Computed values

crystal  system  functional  remark  surface stress component parallel to the 5.21 Å lattice vector (positive = tensile) [N/m]  surface stress in the in-plane direction orthogonal to the 5.21 Å edge of the surface cell (positive values tensile) [N/m]  shear surface stress abs(f12) (axis 1 along the 5.21 Å lattice vector) [N/m]
free-standing (101) slab of monoclinic (P21/c) Hf0.5Zr0.5O2 with 12 cation layers  Hf and Zr in alternate planes, bare  r2SCAN+rVV10  not checked against measurements  1.24  -0.83  0.01